Calculated properties

C8O4Se2 (Pnnm), at 0.5 GPa | revM11 | theoretical band gap Eg: 7.10 eV
perovskite RbUO3 | PBEsol+SOC (remark: doubtful) | theoretical band gap Eg: 0.00 eV
PbHgSe2 (P3m1) | HSE | theoretical band gap Eg: 1.05 eV
PuSe2 (P4/nmm), +1% biaxial strain in the (001) plane | optB86b-vdW | theoretical band gap Eg: 0.00 eV
carbon diselenide (Pbcn), at 4 GPa | HSE | theoretical band gap Eg: 1.78 eV
Sr2ZrTiO6 (Fm-3m) | HISS | theoretical band gap Eg: 4.77 eV
Mg2Al2MnS6 (C2/m) | RS-DDH | theoretical band gap Eg: 2.36 eV
RhPdAs (P4/nmm), -0.8% uniaxial strain along [100] | HSE | theoretical band gap Eg: 0.00 eV